A slab cut parallel to the (110) plane of LiCl (t ≈ 12 Å, outermost Li atoms replaced with Ag) was studied in MS-PBEl, where its ionization energy equals 5.9 eV.

The (11-20) surface of BaSc2S3 in P-3m1 (9.5 Å film) was studied in r²SCAN, where its mean distance to the nearest neighbour equals 2.626 Å, its distance between the film's outermost nuclei equals 8.337 Å and its shortest distance between two atoms equals 2.436 Å.

The neutral Zn self-interstitial (Zn_i) in Zn3Cd4S4Se3 in R3m, No. 160 (42-atom supercell, referenced to the pure elements) was studied in PET-OMat-S (machine-learned potential), where its defect formation energy equals 2.0 eV.

the ZrHfGe2 (110) surface in Pmc21, No. 26 (9.4 Å thick layer) was studied in TM, where its work function equals 3.3 eV.

A neutral H interstitial in Pb8S5Se3 in P-1 (32-atom cell) was studied in SOGGA11, where its calculated gap between filled and empty levels equals 0.000 eV.

Within r²SCAN, AlIn4N5 in I-4m2, No. 119 is found to have a calculated band gap of 0.4 eV.

Within r2SCAN+SOC, Ag replacing Si (Ag_Si) in Ta2Si in I4/mcm, No. 140 (substituted fraction x = 1/8) is found to have a density of states within about 0.4 eV of the Fermi level of 0.530 states/eV per atom.

S replacing O (S_O) (next to 2 Al and 2 Ga) in Al2Ga3CuO8 in Imm2, No. 44 (substituted fraction x = 1/16) was studied in r²SCAN, where its lattice constant a equals 5.898 Å, its lattice constant b equals 5.877 Å, its lattice constant c equals 8.319 Å, its mean distance from the doped site to its 4 nearest neighbours equals 2.294 Å and its change in volume per atom equals 4.845 %.

A neutral Ga-site vacancy (V_Ga) in Ga3Pb3Ge2SbO14 in P321, No. 150 (46-atom supercell, referenced to the pure elements) was studied in DFT-LDA (remark: doubtful: it includes the strain energy of another functional's geometry), where its defect formation energy equals 9.2 eV.

La substituting for Pu in PuAl2 in Fd-3m (1 in 16) was studied in PBEsol+D3(BJ)-ATM (remark: doubtful: the moment doesn't fit the electron count, so bands are partly filled on this k-mesh), where its net spin moment of the cell equals 5.117 μB and its largest spin moment on one atom equals 4.819 μB.

Zn2Ru2YC in P4/mmm, No. 123 was studied in HSE12s, where its elastic constant C33 equals 242.0 GPa, its elastic constant C44 equals 65.84 GPa and its Poisson's ratio (Hill average) equals 0.266.

Within MACE-MPA-0 (machine-learned potential), Ru4TiSi2Ge in Pmmm, No. 47 is found to have a shear modulus (Hill average) of 123.3 GPa, a Young's modulus (Hill average) of 321.6 GPa, a highest zone-centre vibration of the computed cell of 341.3 cm⁻¹, an energy of mixing from TiRu4Si3 and TiRu4Ge3 in the Pmmm structure of 4.391 meV/atom, a Poisson's ratio (Hill average) of 0.304 and a longitudinal speed of sound in a polycrystal of 6.941 km/s.

FeSrO6I in P312, No. 149 was studied in r2SCAN+rVV10 (remark: not the ground state), where its net moment equals 0.6 μB/atom.

Within vdW-DF3-opt2, the (010) surface of RuB in Immm (4.9 Å film) (remark: doubtful: it includes the strain energy of another functional's geometry) is found to have a surface energy of 3.4 J/m2.

Within BEEF-vdW, Hg replacing Zn (Hg_Zn) in In2ZnNiRh4 in P4/mmm, No. 123 (substituted fraction x = 1/4) is found to have a density of states within about 0.4 eV of the Fermi level of 0.692 states/eV per atom, a spin polarisation near the Fermi level of -38.92 %, a net spin moment of the cell of 7.762 μB and a largest spin moment on one atom of 0.905 μB.

Within SevenNet-l3i5 (machine-learned potential), AuAg3Zr8Hf4 in I4/mmm, No. 139 is found to have an energy of formation of -0.2 eV/atom.

Within DFT-LDA, the LuLiSTe (11-20) surface in P3m1, No. 156 (12.2 Å thick layer) is found to have a calculated band gap of 1.8 eV.

Within MS-PBEl, a neutral O interstitial defect (O_i) in Cr5V3 in P4/mmm, No. 123 (in the chromium-rich limit, using a cell of 32 atoms) (remark: doubtful: it includes the strain energy of another functional's geometry) is found to have a defect formation energy of -0.6 eV.

Ti replacing vanadium (Ti_V) in CrVB2 in Amm2, No. 38 (substituted fraction x = 1/7) was studied in r²SCAN, where its lattice constant a equals 2.934 Å, its lattice constant b equals 2.983 Å, its lattice constant c equals 7.919 Å, its mean distance from the doped site to its 7 nearest neighbours equals 2.254 Å and its change in volume per atom equals 1.028 %.

A (100) film of KAuBr3 (about 11 Å thick (on the ordered crystal's own axes), with Cl for the outermost Br) was studied in HSE, where its calculated band gap equals 0.8 eV.

A two-dimensional (2D) nanosheet of PtHf2S3Se3 in Cm, No. 8 (2-layer stack) was studied in optB88-vdW, where its electron affinity equals 5.0 eV.

The neutral O self-interstitial (O_i) in CrYbO3 in Pnma, No. 62 (40-atom supercell, referenced to the pure elements) was studied in GGA-PBEsol, where its defect formation energy equals 2.5 eV.

Within PBEsol+DMFT, the Ni3Pd (010) surface in C2/m, No. 12 (3.9 Å thick layer) is found to have a calculated band gap of 0.0 eV.

A neutral Sc-site vacancy (V_Sc) (next to 1 Se, 2 Si and 3 Te) in Sc8Si3Te4Se in R-3m, No. 166 (supercell size: 32 atoms) was studied in GAM, where its density of states within about 0.4 eV of the Fermi level equals 0.310 states/eV per atom.